crystal & space group & method & C$_{abs}$/V of a small sphere in water (400–700 nm) [μm²/μm³] & C$_{abs}$/V of a small sphere in water (700–1350 nm) [μm²/μm³] \\
\hline
Sc2TaPd9 & P4/mmm & DFT (r2SCAN) & 8.0 & 1.6 \\
SrCo$_{3}$Si$_{7}$ & R$\bar{3}$c, no. 167 & DFT (r2SCAN) & 8.3 & 3.1 \\
Sr$_{2}$PdZn$_{3}$Ga$_{4}$ & P$\bar{4}$m2, no. 115 & DFT (r2SCAN) & 22 & 4.3 \\
CaCu$_{2}$In$_{9}$ & I4$_{1}$/amd, no. 141 & DFT (r2SCAN) & 7.7 & 1.9 \\